DFT results

Si–N bond cleavage in Si(NHSiH₃)(NH₂)₂-NHSiH₃ (a silicon nitride cluster model) by OH⁻ with N(CH₃)₄⁺ in aqueous solution, 3 further explicit waters, etchant at 1 mol/L, its parts already together, associative path
functional: PBE0-D3(BJ)/SMD//B3LYP-D4
remark: this method missed its lab check; ωB97M-V's Si-N barriers are far below those from measured etch rates
overall free-energy barrier ΔG‡ (25 °C, largest climb from the reactants or any earlier minimum): 51.1 kJ/mol
log10 of the per-bond transition state theory rate in s⁻¹ at 25 °C with 1 M preformed etchant complex: 3.8

AlN (aluminium nitride), interstitial nitrogen next to a scandium dopant on an aluminum site, charge +2, spin 1/2, about Cs symmetry, nucleus: Sc with 6 N at 2.00 to 2.34 Å, part of the defect, 2.33 Å from the atom with the most spin
functional: r2SCAN on HSE06 geometries
Voronoi spin population of the atom: 0.022 electrons

rock salt-type Zn₀.₆₇Mg₀.₃₃O:Ca (8.33% of cations), stress-free, one quasi-random Zn28Mg16Ca4O48 cell
functional: r2SCAN+rVV10
effective CN of O: 5.9
d_mean(O), bond length: 2.134 angstrom

monoclinic HfO2 (space group P21/c), C on O's site next to Ti on Hf's site, charge -1, spin 1/2, on the O site with 4 Hf at a mean 2.20 Å, about C1 symmetry, nucleus: C with 1 Ti at 1.98 Å and 3 Hf at 2.25 to 2.34 Å, part of the defect and with the most spin
functional: hybrid DFT (HSE06)
remark: this charge is never the stable one
smallest-magnitude principal component of the carbon-13 HFC tensor: -21.8 MHz
intermediate-magnitude principal value of the ¹³C hyperfine tensor: -23.2 MHz
largest-magnitude principal component of the carbon-13 HFC tensor: 148 MHz
part of the ¹³C hyperfine constant a_iso due to core-electron spin polarization: -69.5 MHz

amorphous indium zinc oxide with an atomic In:Zn ratio of 2:1, O atom (neighbours Zn at 1.94 Å (which has 4 O), In at 2.11 Å (6 O), In at 2.15 Å (5 O)), defect-free, quenched sample 3, 1 eV broadening, energy scale calibrated to ZnO's measured peak
functional: r2SCAN with a full core hole
remark: not checked against measurements; a learned potential made the glass
O K-edge XAS peak cross-section (1st of 2 peaks): 0.84 Mb
O K-edge absorption cross section at the 2nd of 2 peaks: 0.76 Mb

Si dangling bond back-bonded to three N atoms near the interface of Si₃N₄ on the polar faces of Al₀.₂₅Ga₀.₇₅N, 1.0 Å into the amorphous Si3N4 from interface 2, the N face, (000-1), of Al0.25Ga0.75N against Si3N4, total charge 0, reaction: Si-H + NH3 → Si-NH2 + H2
functional: r2SCAN+rVV10
remark: one path at one site in one model; not checked against measurements
forward activation energy: 1.97 eV
back-reaction barrier, Eb,rev: 1.21 eV
reaction energy: 0.76 eV

reaction Zr(CH3O)(MeCp)(CH3)* → Zr(CH3O)(CH3)* + (MeCp)* on Al-terminated D023-ZrAl3(110)
functional: r2SCAN+rVV10//rev-vdW-DF2
remark: the same calculation in rev-vdW-DF2 missed its lab check; the barrier may be too low, as DFT didn't follow the whole path; a much lower path may exist
activation energy from the adsorbed reactant: 1.57 eV

F-modified MgO(100) (O → 2 F, 8.5 per nm²), initially bare, recoil ejection of MgF4 from the surface, kick along the outward normal to the group MgF4 as a whole with ligands that it shared with its neighbours, which has 1 Mg-O and 6 F-Mg bonds to the surface and whose Mg is outermost, 1.41 nm² cell at 0 K
functional: r2SCAN+rVV10 on r2SCAN geometries
remark: not checked against measurements; may be of another electronic state than r2SCAN's
unrelaxed removal energy of neutral MgF₄ (all atoms fixed): 18.91 eV

corundum (aluminium oxide), technetium dopant on an aluminum site, charge +3, spin 1/2, about C1 symmetry, nucleus: Al with 6 O at 1.81 to 2.08 Å, 3.61 Å from the atom with the most spin
functional: DD-PBE0 on HSE06 geometries
remark: the isotropic part lacks core polarization
a_iso(²⁷Al): 4.17 MHz
²⁷Al dipolar hyperfine coupling b (A∥ = a_iso + 2b): 1.19 MHz

a shorted capacitor of polar (Pca21) Hf0.5Zr0.5O2 (001) between Si-ended CoSi2(001) electrodes, 8 cation planes thick, ordered alloy, fluorite-type CoSi2 strained to fit the film, abrupt single-domain model, polarization counted from cubic fluorite, with 1/2 O added and 1/2 H added for each outermost cation at its top interface, polarized toward the top interface
functional: PBEsol with a finer k-mesh on r2SCAN+rVV10 geometries
remark: not checked against measurements; the electrode is strained by up to 5.1%; an electrode reconstructed; includes any change in the interface's reconstruction
energy of OH addition to the stoichiometric interface with respect to O₂ and H₂ at 0 K, uncorrected: -3.85 eV per OH added

zinc-blende SiGe (space group F-43m), Nb on Si's site, an ordered alloy, charge -1, spin 1, about Td symmetry, nucleus: Si with 4 Ge at 2.40 Å, 6.79 Å from the atom with the most spin, mean of 12 alike, the higher in isotropic coupling's size of 2 such
functional: hybrid DFT (HSE06)
remark: the isotropic part lacks core polarization
isotropic hyperfine interaction with the ²⁹Si nucleus: 0.60 MHz
axial spin-dipolar term b of the ²⁹Si A-tensor (A∥ = a_iso + 2b): 0.04 MHz

amorphous InGaZnO₄, O atom (bonded to 1 In, 1 Ga and 1 Zn; 2.95 Å from the defect) at an O vacancy holding one H (charge -1; as H on metal; the missing O was bonded to 2 Ga and 1 Zn; nearest metals Ga at 1.5 Å, Ga at 1.5 Å, Zn at 2.0 Å, Zn at 3.8 Å and In at 3.8 Å)
functional: DFT (r2SCAN)
remark: such values missed their lab check; a learned potential made the glass; metals trap two of the electrons, and in HSE06 such forms are almost never as stable as charge +1
C_Q(¹⁷O): 5.33 MHz
quadrupolar asymmetry: 0.11